Q: What does SOGGA give for Sn6GeSi5 (No. 156)?
A: The mean atomic volume is 26.7 A^3/atom.

Task: estimate the r²SCAN result for CsNa2P (R3m).
Answer: mean atomic volume 34.9 A^3/atom

Q: What does AM05 give for MnAu5Al (No. 123) (remark: doubtful: it includes the strain energy of another functional's geometry)?
A: The formation energy from the elements is -0.12 eV/atom.

Task: estimate the rVV10 result for C48H26N20 (No. 2) (remark: doubtful: the gap is so narrow that the bands may be crossed or inverted).
Answer: calculated min. direct gap 0.125 eV